According to DFT-PBEsol, rutile TiO2 ((110) film at +0.5% biaxial strain, space group Ima2, the ideal rutile cell's axes a ≤ b) (remark: the same calculation in r2SCAN+rVV10 missed its lab check; r2SCAN+rVV10 missed a lab check of how strain shifts anatase's soft mode; undoped rutile TiO2 comes out much too soft) has a soft-mode frequency along the a axis of 85 cm-1, a frequency of the soft mode polarized along b of 85 cm-1, a soft-mode frequency along the c axis of 56 cm-1, an a-axis soft-mode contribution normalized to the a-axis ionic dielectric constant of 0.20, a soft-mode share of the b-axis lattice permittivity of 0.20 and a soft-mode fraction of the ionic dielectric constant along c of 0.69.
At the DFT (LDA) level, MgO (rock salt) ((001) layer biaxially strained by +1%, I4/mmm space group, pseudocubic a axis no longer than b) (remark: the same calculation in r2SCAN+rVV10 missed its lab check; r2SCAN+rVV10 missed a lab check of how strain shifts anatase's soft mode) shows a soft-mode frequency along the a axis of 381 cm-1, a frequency of the soft mode polarized along b of 381 cm-1, a soft-mode frequency along the c axis of 437 cm-1, an a-axis soft-mode contribution normalized to the a-axis ionic dielectric constant of 1, a soft-mode share of the b-axis lattice permittivity of 1 and a soft-mode fraction of the ionic dielectric constant along c of 1.
At the DFT (LDA) level, a rocksalt-structured SrO/BaO superlattice with (110) interfaces (2 and 1 cation planes in turn, stress-free, space group Immm, pseudocubic axes a ≤ b) (remark: the same calculation in r2SCAN+rVV10 missed its lab check) shows a soft-mode frequency along the a axis of 67 cm-1, a frequency of the soft mode polarized along b of 67 cm-1, a soft-mode frequency along the c axis of 134 cm-1, an a-axis soft-mode contribution normalized to the a-axis ionic dielectric constant of 0.36, a soft-mode share of the b-axis lattice permittivity of 0.36 and a soft-mode fraction of the ionic dielectric constant along c of 0.75.
At the DFT-PBEsol level, CaTiO3 (perovskite, 8 f.u. cell, 4 La in place of Ca, 4 Ga in place of Ti) (single SQS, zero stress, space group P1, pseudocubic axes with a ≤ b ≤ c) (remark: the same calculation in r2SCAN+rVV10 missed its lab check; the perovskite cell's tilts and polarity may come from its cation order; the cell is polar, so this may be a frozen ferroelectric's response) shows a soft-mode frequency along the a axis of 70 cm-1, a frequency of the soft mode polarized along b of 70 cm-1, a soft-mode frequency along the c axis of 216 cm-1, an a-axis soft-mode contribution normalized to the a-axis ionic dielectric constant of 0.17, a soft-mode share of the b-axis lattice permittivity of 0.62 and a soft-mode fraction of the ionic dielectric constant along c of 0.25.
According to DFT (LDA), perovskite-structured SrTiO3 ((110) film clamped to the lattice of SrNbO3, space group Cc, pseudocubic axes a ≤ b) (remark: the same calculation in r2SCAN+rVV10 missed its lab check; the cell is polar, so this may be a frozen ferroelectric's response; its symmetry isn't settled; r2SCAN+rVV10 missed a lab check of how strain shifts anatase's soft mode; omits the quantum motion that keeps real SrTiO3 non-polar) has a soft-mode frequency along the a axis of 95 cm-1, a frequency of the soft mode polarized along b of 95 cm-1, a soft-mode frequency along the c axis of 61 cm-1, an a-axis soft-mode contribution normalized to the a-axis ionic dielectric constant of 0.35, a soft-mode share of the b-axis lattice permittivity of 0.35 and a soft-mode fraction of the ionic dielectric constant along c of 0.25.
At the r2SCAN+rVV10 level, In/F co-substituted rutile TiO2 (2 Ti-site In and 2 O-site F per 8 f.u.) (lowest arrangement found, stress-free, space group Amm2, the ideal rutile cell's axes a ≤ b) (remark: this method missed its lab check; undoped rutile TiO2 comes out much too soft) shows a soft-mode frequency along the a axis of 124 cm-1, a frequency of the soft mode polarized along b of 124 cm-1, a soft-mode frequency along the c axis of 117 cm-1, an a-axis soft-mode contribution normalized to the a-axis ionic dielectric constant of 0.12, a soft-mode share of the b-axis lattice permittivity of 0.12 and a soft-mode fraction of the ionic dielectric constant along c of 0.12.
At the DFT-PBEsol level, Sr2TiO4 in the Ruddlesden-Popper structure (0% biaxially strained (001) film, I4/mmm structure, axes as in the high-symmetry RP parent cell, a ≤ b) (remark: the same calculation in r2SCAN+rVV10 missed its lab check; r2SCAN+rVV10 missed a lab check of how strain shifts anatase's soft mode) shows a soft-mode frequency along the a axis of 125 cm-1, a frequency of the soft mode polarized along b of 125 cm-1, a soft-mode frequency along the c axis of 212 cm-1, an a-axis soft-mode contribution normalized to the a-axis ionic dielectric constant of 0.80, a soft-mode share of the b-axis lattice permittivity of 0.80 and a soft-mode fraction of the ionic dielectric constant along c of 0.32.
At the r2SCAN+rVV10 level, perovskite-structured SrTiO3 ((110) film at +2% biaxial strain, space group Cc, pseudocubic axes a ≤ b) (remark: this method missed its lab check; the cell is polar, so this may be a frozen ferroelectric's response; r2SCAN+rVV10 missed a lab check of how strain shifts anatase's soft mode; omits the quantum motion that keeps real SrTiO3 non-polar) shows a soft-mode frequency along the a axis of 77 cm-1, a frequency of the soft mode polarized along b of 77 cm-1, a soft-mode frequency along the c axis of 57 cm-1, an a-axis soft-mode contribution normalized to the a-axis ionic dielectric constant of 0.12, a soft-mode share of the b-axis lattice permittivity of 0.12 and a soft-mode fraction of the ionic dielectric constant along c of 0.18.
At the DFT-PBEsol level, TiO2 in the rutile structure with Si occupying 1 of the Ti sites in 8 formula units ((101) thin film with in-plane lattice fixed to that of RuO2, P-1 structure, axes as in undistorted rutile) (remark: the same calculation in r2SCAN+rVV10 missed its lab check; r2SCAN+rVV10 missed a lab check of how strain shifts anatase's soft mode; undoped rutile TiO2 comes out much too soft) shows a soft-mode frequency along the a axis of 78 cm-1, a frequency of the soft mode polarized along b of 78 cm-1, a soft-mode frequency along the c axis of 116 cm-1, an a-axis soft-mode contribution normalized to the a-axis ionic dielectric constant of 0.12, a soft-mode share of the b-axis lattice permittivity of 0.11 and a soft-mode fraction of the ionic dielectric constant along c of 0.44.
According to r2SCAN+rVV10, perovskite-type BaZrO3 in which calcium replaces 6 of the barium atoms in 8 formula units (single quasirandom supercell, fully relaxed at zero pressure, P42mc phase, pseudocubic lattice parameters a ≤ b ≤ c) (remark: this method missed its lab check; the perovskite cell's tilts and polarity may come from its cation order; the cell is polar, so this may be a frozen ferroelectric's response) has a soft-mode frequency along the a axis of 126 cm-1, a frequency of the soft mode polarized along b of 59 cm-1, a soft-mode frequency along the c axis of 59 cm-1, an a-axis soft-mode contribution normalized to the a-axis ionic dielectric constant of 0.14, a soft-mode share of the b-axis lattice permittivity of 0.32 and a soft-mode fraction of the ionic dielectric constant along c of 0.32.
At the DFT (LDA) level, the rutile polymorph of TiO2 ((001) thin film with 50% of the strain needed to lattice-match SnO2, I-4 structure, referred to ideal rutile axes a ≤ b) (remark: the same calculation in r2SCAN+rVV10 missed its lab check; its symmetry isn't settled; r2SCAN+rVV10 missed a lab check of how strain shifts anatase's soft mode; undoped rutile TiO2 comes out much too soft) shows a soft-mode frequency along the a axis of 107 cm-1, a frequency of the soft mode polarized along b of 107 cm-1, a soft-mode frequency along the c axis of 108 cm-1, an a-axis soft-mode contribution normalized to the a-axis ionic dielectric constant of 0.30, a soft-mode share of the b-axis lattice permittivity of 0.30 and a soft-mode fraction of the ionic dielectric constant along c of 0.99.
At the DFT (LDA) level, Ga-doped rutile TiO2 with 2 Ga replacing Ti and 1 O vacancy per 8 formula units (lowest-energy configuration found, (110) film epitaxially strained to IrO2, space group P1, axes of the ideal rutile cell with a ≤ b) (remark: the same calculation in r2SCAN+rVV10 missed its lab check; for one orientation of the dopants; the cell is polar, so this may be a frozen ferroelectric's response; r2SCAN+rVV10 missed a lab check of how strain shifts anatase's soft mode; undoped rutile TiO2 comes out much too soft) shows a soft-mode frequency along the a axis of 94 cm-1, a frequency of the soft mode polarized along b of 84 cm-1, a soft-mode frequency along the c axis of 75 cm-1, an a-axis soft-mode contribution normalized to the a-axis ionic dielectric constant of 0.12, a soft-mode share of the b-axis lattice permittivity of 0.17 and a soft-mode fraction of the ionic dielectric constant along c of 0.24.